HSE06 predicts that CsNH₄O (001) (space group P2₁/c, No. 14) (top layer H (out of CsH₂), then H, N, half a plane of H, N, H, Cs, half a plane of H, H, CsH (out of CsH₂) and H, from the bulk band edges) has an E_vac − E_VBM of 5.15 eV.